Simulation summary

| formula | symmetry | case | functional | remark | result |
|---|---|---|---|---|---|
| chalcopyrite magnesium germanium arsenide | - | - | PET-OMAD-S (machine-learned potential) | without LO-TO splitting | highest zone-center phonon 286 cm⁻¹ |
| Fe2Ga3 | P-3m1 | - | optB88-vdW | doubtful: it includes the strain energy of another functional's geometry | formation energy -0.1 eV per atom |
| Sc4Bi2AsTe | Cmmm | - | PET-OMat-S (machine-learned potential) | - | formation energy -0.9 eV per atom |
| Zn4InGaO7 | P63/mmc | -1.2% biaxial strain in the (0001) plane | DFT-r2SCAN | - | volume 12 Å³ per atom |
| GeSi4C5 | Imm2 | - | DFT-PBEsol | - | shear modulus (Hill average) 178.8 GPa; Young's modulus (Hill average) 419.7 GPa; Poisson's ratio (Hill average) 0.174; Vickers hardness (empirical estimate) 27.00 GPa; longitudinal speed of sound in a polycrystal 10.88 km/s |
| AgHg2InSe4 | I-42m | - | DFT-PBEsol | - | shear modulus (Hill average) 14.42 GPa; Young's modulus (Hill average) 39.65 GPa; elastic constant C11 63.64 GPa; elastic constant C12 47.68 GPa; elastic constant C13 47.44 GPa; elastic constant C33 62.88 GPa |
| Ca2SnTe3 | P-3m1 | - | rev-vdW-DF2 | - | formation energy -1.2 eV per atom |
| Sr2Mn2OSe2F2 | I4/mmm | - | DFT-r2SCAN | - | volume 18 Å³ per atom |
| Mg3Pb4S7 | R-3m | - | PET-MAD-S 1.6 (machine-learned potential) | without LO-TO splitting | highest zone-center phonon 329 cm⁻¹ |
| KCu3Se2 | P-3m1 | - | DFT-r2SCAN | - | mean lattice thermal conductivity at 300 K 0.874 W/(m K); lattice thermal conductivity across the c axis at 300 K 1.015 W/(m K); lattice thermal conductivity along the c axis at 300 K 0.593 W/(m K); mean lattice thermal conductivity at 300 K with a single isotope of each element 0.877 W/(m K) |
| FePtNi | I4mm | +1.6% biaxial strain in the (110) plane | SCAN | - | calculated band gap 0.0 eV |
| stannite-type Cu2HgSnS4 | - | -1% uniaxial strain along [110] | HISS | - | volume 21 Å³ per atom |
| MgLaRhGe2 | I-4m2 | - | DFT (LDA) | - | density of states within about 0.2 eV of the Fermi level 0.427 states/eV per atom |
| CaLaAg4 | Imm2 | - | PET-OMat-S (machine-learned potential) | without LO-TO splitting | highest zone-center phonon 155 cm⁻¹ |
| ordered In0.6Al0.4As0.2Sb0.8 | R3m | at 2 GPa | PET-MAD-S 1.6+D3(BJ) (machine-learned potential) | - | lowest optical phonon at the zone centre (negative if imaginary) 23.17 cm⁻¹ |
| cesium nitrite | C2 | - | DFT-PBEsol | - | volume 24 Å³ per atom |